| compound | space group | case | theory | remark | result |
|---|---|---|---|---|---|
| Pt5Cu3 | R-3m, rhombohedral | point defect V_Pt (q = 0) (site 1 of 3), 32-atom cell | AM05 | - | mean density of states in a window of roughly ±0.4 eV centred on EF 0.818 states/eV per atom |
| YbPb3 | Pm-3m | (111) surface, 11.1 Å film | TM | - | vacuum work function 3.6 eV |
| Co7Ga3 | C2/m, monoclinic | (010) surface, 4.0 Å film | HSE06 | doubtful: it includes the strain energy of another functional's geometry | specific surface energy 1.4 J/m² |
| CsNa2Bi | P-3m1 | (0001) surface, 11.4 Å film | PBEsol | - | specific surface energy 0.0 J/m² |
| Al8C3N4 | R-3m, rhombohedral | point defect As_Al (next to 1 N), 1 in 24 | rev-vdW-DF2 | doubtful: it includes the strain energy of another functional's geometry | substitutional energy 4.0 eV |
| LuHOSe | P21/m, monoclinic | (010) surface, 3.9 Å film | r2SCAN | - | IP 5.1 eV |
| BiAs3 | R-3m | - | PBEsol | - | lattice parameter a 7.999 Å; c-axis lattice parameter 10.97 Å; volumetric mass density 7.106 g/cm³; mean nearest-neighbour (NN) spacing 2.588 Å; minimum interatomic distance 2.512 Å |
| KTlAu2Te2 | P-3m1 | (11-20) surface, 9.3 Å film | r2SCAN | - | electron affinity (EA) 2.8 eV |
| EuMg2Sb2 | P-3m1, trigonal | - | PBEsol | - | mean density of states in a window of roughly ±0.4 eV centred on EF 1.412 states/eV per atom; DOS spin polarization near EF 96.95 %; largest local spin magnetic moment μ_spin 6.881 μB |
| alpha-magnesium sesquicarbide | - | - | HISS | - | computed largest eigenvalue gap in the neighborhood of the Fermi level 2.796 eV; computed E_gap (HOMO-LUMO) 2.796 eV |
| Ga3Al2N2Sb3 | Cm, monoclinic | - | HSE06 | doubtful: it includes the strain energy of another functional's geometry | heat of formation 0.0 eV/atom |
| Au2In3Sb | P-4m2, tetragonal | point defect Ga_Au, 1 in 8 | HSE06 | - | substitutional energy 0.9 eV |
| CoNb3S6 | P6322 | Sb substituting for Nb (site 1 of 2), 1 in 12 | r²SCAN+SOC | doubtful: it includes the strain energy of another functional's geometry | substitutional energy 5.5 eV |
| Ti4C3Ge MAX phase | - | - | HSE06 | - | mean density of states in a window of roughly ±0.4 eV centred on EF 0.228 states/eV per atom |
| Hf3Ge2 | P4/mbm | Sn substituting for Hf (4-fold site), 1 in 18 | HSE06 | doubtful: it includes the strain energy of another functional's geometry | substitutional energy 2.0 eV |
| HfZr2C3 | P-3m1, trigonal | (10-10) surface, 14.2 Å film | PBEsol | - | specific surface energy 4.0 J/m² |